{"formula": "CaSrRbO6I", "sg": "R3", "case": "at 10 GPa", "xc": "DFT-PBEsol", "remark": "without LO-TO splitting", "highest-frequency Γ mode without LO–TO splitting [cm-1]": 758}